MACE-MPA-0+D3(BJ) (machine-learned potential) run on CdHgGeSiP₄ [I4̄, #82] finished: elastic stiffness constant C44 = 34.34 GPa, maximum zone-centre phonon frequency ω_max of the modelled cell = 426.9 cm^-1, alloy formation enthalpy from the I4̄ parent compounds Cd₂GeSiP₄ and Hg₂GeSiP₄ = 5.496 meV/atom, Voigt-Reuss-Hill Poisson ratio ν_VRH = 0.357, polycrystalline longitudinal sound velocity = 4.793 km/s, speed of sound (shear waves, polycrystal) = 2.261 km/s
MACE-MPA-0+D3(BJ) (machine-learned potential) run on Ca2CdI6 [P-31m] finished: elastic stiffness constant C44 = 3.27 GPa, Voigt-Reuss-Hill Poisson ratio ν_VRH = 0.299
SevenNet-0 (machine-learned potential) run on Ca2CuAu [Cmmm] finished: elastic stiffness constant C44 = 20.44 GPa, Voigt-Reuss-Hill Poisson ratio ν_VRH = 0.319, polycrystalline longitudinal sound velocity = 3.382 km/s, speed of sound (shear waves, polycrystal) = 1.743 km/s, Debye characteristic temperature from elastic data = 203.6 K
PET-OMat-S (machine-learned potential) run on BaSn₂Te₃ [P3̄m1, #164] finished: elastic stiffness constant C44 = 31.98 GPa, Voigt-Reuss-Hill Poisson ratio ν_VRH = 0.262, polycrystalline longitudinal sound velocity = 3.265 km/s, speed of sound (shear waves, polycrystal) = 1.853 km/s, Debye characteristic temperature from elastic data = 184.4 K
PET-OMat-S (machine-learned potential) run on Rh₃CoGa₄ [P4/mmm, #123] finished: elastic stiffness constant C44 = 70.57 GPa, Voigt-Reuss-Hill Poisson ratio ν_VRH = 0.341, polycrystalline longitudinal sound velocity = 5.052 km/s, speed of sound (shear waves, polycrystal) = 2.480 km/s, Debye characteristic temperature from elastic data = 348.0 K
PET-OMat-S+D3(BJ) (machine-learned potential) run on Rb₅CuBi₂ [R3̄m, #166] finished: elastic stiffness constant C44 = 2.46 GPa, maximum zone-centre phonon frequency ω_max of the modelled cell = 202.3 cm^-1, Voigt-Reuss-Hill Poisson ratio ν_VRH = 0.329, polycrystalline longitudinal sound velocity = 2.123 km/s, speed of sound (shear waves, polycrystal) = 1.072 km/s, Debye characteristic temperature from elastic data = 104.0 K
PET-MAD-S 1.6 (machine-learned potential) run on Ta8Sn [I4/mmm] finished: elastic stiffness constant C44 = 59.17 GPa, Voigt-Reuss-Hill Poisson ratio ν_VRH = 0.398
PET-MAD-S 1.6 (machine-learned potential) run on HfZr2Ti4N7 [R3m] finished: elastic stiffness constant C44 = 180.6 GPa, Voigt-Reuss-Hill Poisson ratio ν_VRH = 0.240
PET-MAD-S 1.6 (machine-learned potential) run on Pd₇CuP₂ [I4/mmm, #139] finished: elastic stiffness constant C44 = 48.61 GPa, Voigt-Reuss-Hill Poisson ratio ν_VRH = 0.340, polycrystalline longitudinal sound velocity = 4.718 km/s, speed of sound (shear waves, polycrystal) = 2.323 km/s, Debye characteristic temperature from elastic data = 316.1 K
PET-MAD-S 1.6 (machine-learned potential) run on Sr₈Pd₅Au [I4̄, #82] finished: elastic stiffness constant C44 = 10.71 GPa, Voigt-Reuss-Hill Poisson ratio ν_VRH = 0.316
SevenNet-l3i5 (machine-learned potential) run on HfTi₄C₂N₃ [I4mm, #107] finished: elastic stiffness constant C44 = 144.5 GPa, Voigt-Reuss-Hill Poisson ratio ν_VRH = 0.254, polycrystalline longitudinal sound velocity = 8.294 km/s, speed of sound (shear waves, polycrystal) = 4.764 km/s, Debye characteristic temperature from elastic data = 723.2 K
PET-OMat-S (machine-learned potential) run on Pb₂CdS₂Se [I4/mmm, #139] finished: elastic stiffness constant C44 = 14.32 GPa, Voigt-Reuss-Hill Poisson ratio ν_VRH = 0.303